We ran HSE06 on Ta6GaSb (space group Pm-3) and found that its calculated E_gap is 0.00 eV. When Cd3In2O6 (space group R3m, No. 160) is calculated with r2SCAN, the m_h* (harmonic average over directions) is 0.630 mₑ. When Zr2Nb (space group Cmcm, No. 63) is calculated with HSEsol, the calculated E_gap is 0.00 eV. We ran MACE-MPA-0 (machine-learned potential) on MgPb2SnSeS3 (space group Pm, No. 6) and found that its bulk modulus B is 41 GPa. When Mg4HgS2Se3 (space group R3m) (+3.6% shear strain between [11-20] and [0001]) is calculated with r2SCAN+D3(BJ), the calculated minimum direct band gap is 1.243 eV. When MgLaScCd (space group F-43m, No. 216) is calculated with PBEsol, the bulk modulus B is 51 GPa. We ran rSCAN on SrMgSi3 (space group I-4m2, No. 119) (remark: doubtful: it includes the strain energy of another functional's geometry) and found that its E_form is -0.15 eV/atom. We ran PBEsol on Cs2ZnF4 (space group I4/mmm, No. 139) and found that its second-order elastic constant C33 is 54.21 GPa, its second-order elastic constant C44 is 9.07 GPa, its isotropic Poisson ratio (VRH) is 0.316, its longitudinal wave velocity of the polycrystalline aggregate is 3.278 km s⁻¹, its polycrystalline shear wave velocity is 1.700 km s⁻¹ and its θ_D^el is 213.9 K. When RbTlO2 (space group R-3m, No. 166) (on the lattice of RbLaO2) is calculated with PBEsol (remark: doubtful), the m_h* (harmonic average over directions) is 1.531 mₑ. We ran PET-OMAD-S (machine-learned potential) on MgHgS2 (space group P-4m2) (-3% uniaxial strain along [100]) (remark: without LO-TO splitting) and found that its ω_max(Γ) is 348 cm⁻¹. When MgScHf (space group P4/nmm) is calculated with r2SCAN, the c-axis resistivity–mean free path product is 70.85 10⁻¹⁶ Ω m². When AgBiF4 (space group P4/mmm) is calculated with PBEsol+D3(BJ), the cell volume per atom is 14.9 Å³ per atom.